Computed values

slab model of the orthorhombic Pca21 Hf0.5Zr0.5O2 (011) surface (free-standing, 8 cation layers), polar axis c, Hf and Zr in alternate planes, with 1 × (O²⁻ added on the positive face and O²⁻ taken off on the negative face) per 37 Å² cell | LDA on r²SCAN+rVV10 geometries (remark: not checked against measurements; includes the effect of the field from its faces' net charge; the bare film is only metastable; it may have no barrier to the lower form; only metastable) | total-energy difference from the pristine slab per charge pair introduced at the surfaces (negative = stabilizing): 0.197 eV
unsupported (110) nanosheet comprising 6 cationic layers of t-ZrO2 (P42/nmc), indexed on a 3.6 × 3.6 × 5.2 Å cell, with 4 H2O taken up on each face per 26 Å² cell | one-shot HSE06 on r²SCAN+rVV10 orbitals and geometries (remark: the same calculation in r2SCAN+rVV10 missed its lab check; the bare film is only metastable) | ΔE_ads per H2O vs. the bare slab (exothermic if negative): -1.048 eV
unsupported (001) nanosheet comprising 6 cationic layers of t-HfO2 (P42/nmc), indexed on a 3.6 × 3.6 × 5.2 Å cell, with 1 × (O replaced by 2 Cl) on each face per 25 Å² cell | one-shot HSE06 on r²SCAN+rVV10 orbitals and geometries (remark: not checked against measurements; the bare film is only metastable; it may have no barrier to the lower form; only metastable) | E_sub per substitution of 2 Cl for one O on the pristine slab, using HCl and producing H2O (negative when energetically favoured): 0.055 eV | IP − IP_bare (each from the bulk valence band edge and averaged over both faces): 0.94 eV